At the r2SCAN-D4//ωB97X-D3(BJ) level, the gas-phase dissociative electron attachment e⁻ + ZnCl(hmds) → ZnCl⁻ + hmds (hmds: bis(trimethylsilyl)amido) (remark: not checked against measurements) shows a thermodynamic threshold (T = 0 K) of 1.70 eV.
At the B2GP-PLYP-D3(BJ)//ωB97X-D3(BJ) level, the gas-phase ion-pair formation e⁻ + CF3NF2 → NF2CF2⁺ + F⁻ + e⁻ (parent molecule: pentafluoromethylamine) (remark: not checked against measurements) shows a thermodynamic threshold (T = 0 K) of 10.65 eV.
According to CCSD(T)//ωB97X-D3(BJ), the gas-phase dissociative electron attachment e⁻ + EtCOMe → CH3CH2C(O)CH2⁻ + H (parent molecule: 2-butanone) (remark: not checked against measurements) has a thermodynamic threshold (T = 0 K) of 2.35 eV.
According to B2GP-PLYP-D3(BJ)//ωB97X-D3(BJ), the electron-attachment-induced fragmentation of vapor-phase CF2ClI into CF2Cl⁻ and neutral I (remark: not checked against measurements) has a thermodynamic threshold (T = 0 K) of 0.05 eV.
According to B2GP-PLYP-D3(BJ)//ωB97X-D3(BJ), the gas-phase dissociative ionization e⁻ + Ir(acac)(CO)2 → Ir(CO)2 + acac⁺ (rearranged) + 2 e⁻ (acac: acetylacetonato) (remark: not checked against measurements) has a thermodynamic threshold (T = 0 K) of 13.09 eV.
At the CCSD(T)//ωB97X-D3(BJ) level, the reaction CF3CF2CH3(g) + e⁻ → CH3CF2CF2⁻(g, weakly bound fragment complex) + F(g) (parent molecule: 1,1,1,2,2-pentafluoropropane) (remark: not checked against measurements) shows a thermodynamic threshold (T = 0 K) of 3.85 eV.
According to B2GP-PLYP-D3(BJ)//ωB97X-D3(BJ), the gas-phase dissociative electron attachment e⁻ + Hf(OEt)3 → Hf(OEt)2⁻ + OEt (remark: not checked against measurements; a structure keeps a stray imaginary mode) has a thermodynamic threshold (T = 0 K) of 4.81 eV.
According to r2SCAN-D4//ωB97X-D3(BJ), the gas-phase dissociative ionization e⁻ + C7F8 → C7F7⁺ (SMILES F[C](F)c1c(F)c(F)c(F)c(F)c1F) + F + 2 e⁻ (parent molecule: octafluorotoluene) has a thermodynamic threshold (T = 0 K) of 12.29 eV.
At the CCSD(T)//ωB97X-D3(BJ) level, the gas-phase dissociative ionization e⁻ + AlMe2(SiH3) → AlMe(SiH3)⁺ + CH3 + 2 e⁻ (remark: not checked against measurements) shows a thermodynamic threshold (T = 0 K) of 9.66 eV.
At the r2SCAN-D4//ωB97X-D3(BJ) level, the gas-phase dissociative electron attachment e⁻ + AlCl2(OEt) → AlCl2 + OEt⁻ (remark: not checked against measurements) shows a thermodynamic threshold (T = 0 K) of 3.03 eV.
At the r2SCAN-D4//ωB97X-D3(BJ) level, the gas-phase dissociative ionization e⁻ + HfCl4(PMe3) → HfCl3(PMe3)⁺ + Cl + 2 e⁻ (remark: not checked against measurements) shows a thermodynamic threshold (T = 0 K) of 10.55 eV.
According to r2SCAN-D4//ωB97X-D3(BJ), the gas-phase dissociative ionization e⁻ + SiMe2(OEt) → SiMe2⁺ + OEt + 2 e⁻ (remark: not checked against measurements; a structure keeps a stray imaginary mode) has a thermodynamic threshold (T = 0 K) of 11.31 eV.
At the CCSD(T)//ωB97X-D3(BJ) level, the gas-phase dissociative ionization e⁻ + BH2(NCO) → BH(NCO) + H⁺ + 2 e⁻ (remark: not checked against measurements) shows a thermodynamic threshold (T = 0 K) of 17.97 eV.
At the B2GP-PLYP-D3(BJ)//ωB97X-D3(BJ) level, dissociative electron ionisation of an isolated BFBr molecule giving neutral BF, Br⁺ and 2 outgoing electrons (remark: not checked against measurements) shows a thermodynamic threshold (T = 0 K) of 13.79 eV.
According to r2SCAN-D4//ωB97X-D3(BJ), the gas-phase dissociative electron attachment e⁻ + SnMe(CF3) → SnMe + CF3⁻ (remark: not checked against measurements) has a thermodynamic threshold (T = 0 K) of 0.78 eV.
According to r2SCAN-D4//ωB97X-D3(BJ), the gas-phase electron-impact dissociative ionization e + ZrHCl → ZrCl⁺ + H + 2e (remark: not checked against measurements) has a thermodynamic threshold (T = 0 K) of 9.63 eV.